| compound | space group | functional | result |
|---|---|---|---|
| HfHgCu2S4 | I-42m, No. 121 | LDA | calculated smallest direct gap 0.796 eV |
| GeSiC2 | R3m | SevenNet-0 (machine-learned potential) | volume 11 Å³ per atom |